LiHSe (space group Cc, No. 9), uniaxial [001] strain of -0.8%; HSE06; longest distance from H to its first shell of neighbours 1.467 Å; mean transverse strain 0.197 %
Tl₂H₂I₃Br (space group Fmm2, No. 42), (001) plane strained biaxially by -0.5%; HSE06; longest distance from H to its first shell of neighbours 1.900 Å
K2CaH3F (space group Immm), -1% biaxial strain in the (001) plane; HSE06; longest distance from H to its first shell of neighbours 2.303 Å; strain normal to the (001) plane 0.555 %
SnH₄ (space group C2/c, No. 15), P = 1 GPa; HSE06+D3; longest distance from H to its first shell of neighbours 1.703 Å
H₄SnP₂F₂ (space group C2/m, No. 12), (001) plane strained biaxially by -2%; r²SCAN+D3(BJ); longest distance from H to its first shell of neighbours 1.412 Å; strain normal to the (001) plane 2.360 %
Rb4HCl3 (space group Cmmm), at 6 GPa; r2SCAN; longest distance from H to its first shell of neighbours 2.880 Å; change in volume -20.70 %
SiHF₃ (space group Cmc2₁, No. 36), P = 6 GPa; HSE06+D3; longest distance from H to its first shell of neighbours 1.441 Å; change in volume -31.49 %